Calculated properties

Cu4Al2InBS8 (#5), biaxial ε_∥ = -0.5%, (001) plane by r2SCAN -> electron effective mass 0.27 m0
Cs3SbO4 (#44) by HSE06 -> average volume per atom 27.3 A^3/atom
MgCd5Se2Te4 (#156) by PET-OMat-S (machine-learned potential) -> lowest optical-branch frequency at the BZ center (negative for an imaginary mode) 18.66 cm⁻¹
Cu2Si2PBi3 (C2) by PBEsol -> DOS near E_F (about ±0.2 eV) 0.156 states/eV per atom
Ga4BPAs4 (#44) by PET-MAD-S 1.6 (machine-learned potential) -> enthalpy of formation -0.28 eV atom⁻¹
SrMnIn3 (#221), -1% [001] uniaxial strain by MACE-MPA-0+D3(BJ) (machine-learned potential) -> E_strain 1.061 meV atom⁻¹, uniaxial tensile stress (negative in compression) -1.335 GPa
SrSnO3 (#74), +1.2% [010] uniaxial strain by GLLB-SC -> electron effective mass 0.34 m0
Zr2ScFe2Cu (#107), biaxial ε_∥ = +2.4%, (110) plane by r2SCAN -> calculated electronic band gap 0.00 eV
MgBe3Se4 (#215), biaxial ε_∥ = +1.5%, (001) plane by PBEsol -> average volume per atom 19.4 A^3/atom
Cu3SbSe4 (#121), +2% [001] uniaxial strain by optB88-vdW -> DOS near E_F (about ±0.2 eV) 0.315 states/eV per atom
FeCu3C6N6 (P-31m), on the lattice of FeAg3C6N6 by HSE06 -> maximum local spin moment 1.025 μB
SiP (#166) by rev-vdW-DF2 -> B_0 43 GPa
ordered HgAs0.75P1.25 (#1) by LDA -> calculated electronic band gap 0.89 eV
Sn2GeSeTe2 (P3m1), -3% biaxial strain in the (0001) plane, other dimensions held by HSE12s (remark: doubtful: the gap is so narrow that the bands may be crossed or inverted) -> calculated minimum vertical band gap 0.386 eV
MnAl2Ge (Cmcm), no spin by LDA -> DOS near E_F (about ±0.4 eV) 0.575 states/eV per atom, E − E_FM (FM-initialized reference) 0.00 meV per Mn atom
Ni2Se3 (#148), biaxial ε_∥ = -0.5%, (0001) plane by PBEsol -> DOS near E_F (about ±0.2 eV) 0.564 states/eV per atom, E_strain 0.536 meV atom⁻¹, mean in-plane stress σ_∥ (positive = tensile) -0.886 GPa
B3NAs2 (#156) by PBEsol -> calculated electronic band gap 0.00 eV
TiVIr6 (#187) by OFR2 -> calculated electronic band gap 0.00 eV
B4NP2As (#25) by r2SCAN0 -> average volume per atom 10.5 A^3/atom
B2 NiMn (#221), +2% [001] uniaxial strain by PBEsol+SOC -> DOS near E_F (about ±0.2 eV) 0.747 states/eV per atom, maximum local spin moment 3.423 μB, highest atom-resolved orbital moment m_L in absolute value 0.048 μB
Sr2RhCdN (P4/mmm), +2% uniaxial strain along [001] by revTPSS -> DOS near E_F (about ±0.2 eV) 0.415 states/eV per atom
Pt2PdSe6 (#162), ordered P-31m structure with 33% unlike-atom pairs by HSE06+D3(BJ) -> DOS near E_F (about ±0.4 eV) 0.194 states/eV per atom
ZrNb4 (#12) by r2SCAN+rVV10 -> DOS near E_F (about ±0.2 eV) 1.490 states/eV per atom
CsK2TlCl4 (#10), biaxial ε_∥ = +0.5%, (010) plane by r2SCAN -> largest K–ligand distance in the first coordination shell 3.241 Å, (010) out-of-plane strain -0.450 %
FeTi2Si2 (#12) by mBEEF -> reflectance (589 nm) 52.30 %, n at 589 nm 3.384, imaginary refractive index (589 nm) 3.026, n at 193 nm 2.032, imaginary refractive index (193 nm) 2.046
Mn2CrSi (I4/mmm) by PBEsol (remark: doubtful) -> enthalpy of formation -0.26 eV atom⁻¹
Y2ZnSb4 (P-4m2) by WC -> DOS near E_F (about ±0.2 eV) 0.342 states/eV per atom
ordered PbSnAs0.5Sb1.5 (#5), at the lattice parameters of Cd2Sn2AsSb3 by HSE06 -> calculated electronic band gap 0.00 eV
Zr2Ag2Mg3Sn (#69) by PBEsol -> DOS near E_F (about ±0.2 eV) 0.614 states/eV per atom, G_Hill 35.99 GPa, VRH Young's modulus 94.26 GPa, Poisson's ratio (Hill) 0.309, longitudinal wave velocity of the polycrystalline aggregate 4.602 km s⁻¹, polycrystalline transverse sound velocity 2.417 km s⁻¹
Sc6CN2 (#12) by MACE-MPA-0 (machine-learned potential) -> enthalpy of formation -1.05 eV atom⁻¹
Ti4Co3IrAs4 (#215) by GW (G0W0@HSE06) -> calculated electronic band gap 1.55 eV
RhAgNiAl5 (#156), pressure: 6 GPa by PBEsol -> average volume per atom 14.4 A^3/atom